| formula | case | functional | remark | result |
|---|---|---|---|---|
| H2 adsorbed on Ir(111) precovered with 2.5 (EtCp) per nm² | 1.61 nm² cell | RPBE//rev-vdW-DF2 | the same calculation in rev-vdW-DF2 missed its lab check on clean surfaces; it may split as it lands | adsorption energy E_ads (negative = bound) 0.09 eV |
| CuAu-type InGaAs2 | In_As, overall spin moment 1 μB when the defect charge is +1, 0 μB when it is 0 | DD-r2SCAN | such values missed their lab check | Franck–Condon shift d_FC in charge state +1, from the geometry of charge state 0 0.17 eV; electron–phonon coupling strength (Huang–Rhys factor) in charge state +1, from the geometry of charge state 0 19; effective mode energy in charge state +1, one-dimensional +1/0 configuration coordinate 9 meV; Franck–Condon shift d_FC in charge state 0, from the geometry of charge state +1 0.21 eV; electron–phonon coupling strength (Huang–Rhys factor) in charge state 0, from the geometry of charge state +1 21; effective mode energy in charge state 0, one-dimensional +1/0 configuration coordinate 9 meV |
| amorphous indium-zinc oxide (1:3 In:Zn) | Zn atom (bonded to 4 O; 2.25 Å from the defect) at interstitial H (charge +1; as a hydroxyl; nearest metals Zn at 2.3 Å, Zn at 2.4 Å, Zn at 2.4 Å, Zn at 2.6 Å and Zn at 2.6 Å) | r2SCAN | such values missed their lab check; a learned potential made the glass; the sign means little, as η is near 1 | QCC C_Q for Zn-67 18.4 MHz; asymmetry parameter η of the electric field gradient tensor 0.94 |
| CH3CH2CH3* on the Si-terminated hexagonal MoSi2(10-11) surface | - | detailed balance with unit sticking on r2SCAN+rVV10//rev-vdW-DF2 | the same calculation in rev-vdW-DF2 missed its lab check on binding energies | log10 of the thermal desorption rate constant k_des in s⁻¹ at 200 °C 11.9; log10 of the thermal desorption rate constant k_des in s⁻¹ at 300 °C 12.4; log10 of the thermal desorption rate constant k_des in s⁻¹ at 400 °C 12.6 |
| magnesium oxide (MgO) | N_O, charge +1, spin 1, about D3d symmetry, nucleus: O with 6 Mg at 2.09 to 2.11 Å, 5.94 Å from the atom with the most spin, mean of 6 alike | r2SCAN on HSE06 geometries | - | ¹⁷O nuclear quadrupole coupling e²Qq/h -0.19 MHz; spin density integrated over the atom's Voronoi cell 0.004 electrons |
| InGaZnO4 (amorphous, low density, 5.24 g/cm³) | O atom (bonded to 2 In and 1 Zn; 3.89 Å from the defect) at an O vacancy (charge +2; the missing O was bonded to 1 In, 1 Ga and 1 Zn; nearest metals In at 2.6 Å, Zn at 2.9 Å and Zn at 3.4 Å) | LAK on r2SCAN geometries | such values missed their lab check; a learned potential made the glass; includes a lasting rearrangement of the glass | ¹⁷O quadrupole coupling C_Q (eQV_zz/h) 4.01 MHz |
| a single Ru adatom on one layer of pseudomorphic Ag on W(110) | - | transition-state theory on PBEsol with r2SCAN+rVV10's prefactor | not checked against measurements; the clean slab's structure differs between functionals; the added element's arrangement is assumed | hop frequency per pathway in the easiest direction at 25 °C 880000 s⁻¹; hop frequency per pathway in the easiest direction at 100 °C 1.7e+07 s⁻¹; hop frequency per pathway in the easiest direction at 250 °C 5e+08 s⁻¹; hop frequency per pathway in the easiest direction at 400 °C 3.2e+09 s⁻¹ |
| V_O defect in amorphous In-Ga-Zn oxide, In/Ga/Zn = 3/1/1 | 168-atom supercell, sample 5 | HSE06 | a learned potential made the glass; not checked against measurements; the RPA puts such levels lower in energy | depth of the thermodynamic transition level ε(+2/0) below the CBM, using the most stable site for each charge -0.17 eV |